Computed values

Crystal; System; Method; Remark; Result
BN(ads) on Ir(111); -; optB88-vdW//rev-vdW-DF2; the same calculation in rev-vdW-DF2 missed its lab check; E_form (ref. BH3(g), NH3(g), H2(g)) -0.43 eV
amorphous RuO2 film on Ru(0001) bearing 3.8 OH/nm² (model of the native oxide on Ru); "reaction Ru(tmm)(CO)3 → Ru(tmm)(CO)2* + CO (Ru(tmm)(CO)3 = tricarbonyl(trimethylenemethane)ruthenium) at a full inhibitor layer of bis(dimethylamino)dimethylsilane (bound by SiMe2(NMe2)2 + H* → SiC4H12N* + C2H7N; 1.9 per nm²), less one molecule per cell,, cell footprint 1.57 nm²"; r2SCAN+rVV10; "an unconfirmed saddle; one patch of a glass that a learned potential made"; "q_Bader of the reacting O atom at the transition state -1.03 e; q_Bader of the reacting Ru atom at the transition state 0.93 e; q_Bader of the reacting C atom at the transition state 1.06 e"